With PBE, we obtain for a neutral N vacancy (site 3 of 4) in In3GaN4 in P3m1 (32-atom cell) a mean outward displacement of first-shell atoms from the defect site of -0.055 angstrom and a maximum change in position of a host atom of 0.070 angstrom.
With r²SCAN+rVV10, we obtain for a neutral nitrogen vacancy in monoclinic CoC2N2S2 in C2/m (28-atom host supercell) a mean outward displacement of first-shell atoms from the defect site of -0.958 angstrom and a maximum change in position of a host atom of 1.058 angstrom.